Calculated properties

KFe3O6·2H2O [P1] by HSE => Eg (HSE06) 1.82 eV
MgNiTc2O6 [R3] by HSE => Eg (HSE06) 3.32 eV
KLi2MnF6 [P-3] by HSE => Eg (HSE06) 1.79 eV
VReBr6 [P-31m] by HSE => Eg (HSE06) 1.34 eV